We ran HSE06 ΔSCF on r2SCAN geometries on a H–Zr defect pair (Hᵢ–Zr_Y) in cubic Y₂O₃ (charge 0, on the Y site with 6 O at 2.28 Å, atom: Zr with 6 O at 2.07 to 2.15 Å, part of the defect) (remark: such values missed their lab check, which had only other elements) and found that its ΔE_B(Zr 3d) relative to Zr_Y (q = +1) is -0.25 eV. We ran r2SCAN ΔSCF on HSE06 geometries on a Zr atom (bonded to 6 O at 2.02 to 2.32 Å; 2.2 Å from the defect's centre; 6.3 Å into the orthorhombic Hf0.5Zr0.5O2 from the interface) at an O vacancy (charge 0; 4.5 Å into the orthorhombic Hf0.5Zr0.5O2 from the interface) in a stack of o-Hf₀.₅Zr₀.₅O₂(100) on a-SiO₂ (remark: atoms' shifts narrowly missed their lab check; one small model of the interface; the alloy is an ordered stand-in) and found that its Zr 3d core-level shift from the average line within undefected orthorhombic-phase Hf₀.₅Zr₀.₅O₂ is -0.85 eV. We ran r2SCAN ΔSCF on HSE06 geometries on a Zr atom (bonded to 6 O at 2.00 to 2.64 Å and 1 Al at 2.89 Å; 1.8 Å from the defect's centre; 0.3 Å into the amorphous ZrO2 from the interface) at an O vacancy (charge 0; 0.5 Å into the amorphous Al2O3 from the interface) in a stack of bilayer of a-ZrO₂ on top of a-Al₂O₃ (remark: atoms' shifts narrowly missed their lab check; one small model of the interface) and found that its change in the same atom's Zr 3d binding energy on introducing the defect is -0.78 eV. We ran r2SCAN ΔSCF on a vacancy–Sr defect pair (V_O–Sr_Zr) in monoclinic ZrO₂ (charge 0, on the O site with 3 Zr at 2.05 to 2.16 Å, atom: Zr with 6 O at 2.04 to 2.16 Å, 2.3 Å from the defect) (remark: such values missed their lab check, which had only other elements) and found that its Zr 3d core-electron binding energy shift (ΔCEBE) relative to the pristine lattice is 0.22 eV, its Zr 3d initial-state CLS vs. defect-free bulk is 0.20 eV and its final-state relaxation contribution to the Zr 3d BE shift from the perfect-lattice value is 0.02 eV. When a Zr–Sr defect pair (Zr_Hf–Sr_Hf) in monoclinic HfO₂ [P2₁/c, monoclinic] (charge -2, atom: Zr with 7 O at 1.94 to 2.29 Å, part of the defect) is calculated with HSE06 ΔSCF on r2SCAN geometries (remark: such values missed their lab check, which had only other elements), the ΔE_B(Zr 3d) relative to Zr_Hf (q = 0) is -0.65 eV. When a Sr–La defect pair (Sr_Hf–La_Zr) in HfZrO₄ [Pc, monoclinic] (polar orthorhombic phase, Hf and Zr in alternate (001) planes, charge -1, atom: Zr with 8 O at 1.99 to 2.56 Å, 3.8 Å from the defect) is calculated with r2SCAN ΔSCF (remark: such values missed their lab check, which had only other elements), the Zr 3d core-electron binding energy shift (ΔCEBE) relative to the pristine lattice is -0.34 eV, the Zr 3d initial-state CLS vs. defect-free bulk is -0.35 eV and the final-state relaxation contribution to the Zr 3d BE shift from the perfect-lattice value is 0.01 eV. We ran r2SCAN ΔSCF on a H–Zr defect pair (Hᵢ–Zr_La) in hexagonal La₂O₃ [P-3m1, trigonal] (charge -2, atom: Zr with 5 O at 2.06 to 2.22 Å, part of the defect) (remark: such values missed their lab check, which had only other elements) and found that its ΔE_B(Zr 3d) relative to Zr_La (q = +1) is -1.92 eV, its initial-state term of ΔE_B(Zr 3d) (reference: Zr on the La site, defect charge +1) is -1.12 eV and its final-state component of the Zr 3d CLS (vs. Zr_La with q = +1) is -0.80 eV. When a vacancy–F defect pair (V_O–F_O) in zircon (ZrSiO₄) (charge +3, atom: Zr with 7 O at 2.10 to 2.29 Å and 1 F at 2.22 Å, 2.2 Å from the defect) is calculated with HSE06 ΔSCF on r2SCAN geometries (remark: such values missed their lab check, which had only other elements), the Zr 3d core-electron binding energy shift (ΔCEBE) relative to the pristine lattice is 0.90 eV.